DFT results

A Zn atom (bonded to 4 O; 3.75 Å from the defect) at an O vacancy (charge +2; the missing O was bonded to 4 Zn; nearest metals Zn at 1.9 Å, Zn at 1.9 Å, Zn at 2.1 Å, Zn at 2.3 Å and Zn at 3.4 Å) in amorphous In-Zn-O with In:Zn = 1:5 was studied in DFT (r2SCAN) (remark: such values missed their lab check; a learned potential made the glass; includes a lasting rearrangement of the glass), where its quadrupole coupling C_Q of ⁶⁷Zn equals 11.0 MHz and its field-gradient asymmetry η equals 0.74.
Within HSE06 on r2SCAN geometries, a Zn atom (bonded to 4 O; 3.96 Å from the defect) at interstitial H (charge +1; as a hydroxyl; nearest metals Zn at 2.2 Å, Ga at 2.5 Å, Zn at 2.5 Å, Zn at 2.9 Å and Ga at 3.0 Å) in amorphous Ga-Zn oxide (Ga:Zn = 1:2) (remark: such values missed their lab check; a learned potential made the glass; the sign means little, as η is near 1) is found to have a quadrupole coupling C_Q of ⁶⁷Zn of -11.6 MHz.
A Zn atom (bonded to 4 O at 1.92 to 2.04 Å) in amorphous phase of In-Ga-Zn-O with 1:3:6 cation stoichiometry (sample 8, generated by quenching, no defect introduced) was studied in DFT (r2SCAN) (remark: such values missed their lab check; a learned potential made the glass), where its quadrupole coupling C_Q of ⁶⁷Zn equals -17.3 MHz and its field-gradient asymmetry η equals 0.72.
Within DFT (r2SCAN), a Zn atom (bonded to 4 O; 2.00 Å from the defect) at an O vacancy (charge +2; the missing O was bonded to 1 In and 3 Zn; nearest metals Zn at 1.8 Å, Zn at 2.0 Å, Zn at 2.2 Å, In at 2.4 Å and Ga at 3.5 Å) in amorphous phase of In-Ga-Zn-O with 1:1:4 cation stoichiometry (remark: such values missed their lab check; a learned potential made the glass) is found to have a quadrupole coupling C_Q of ⁶⁷Zn of -25.9 MHz and a field-gradient asymmetry η of 0.75.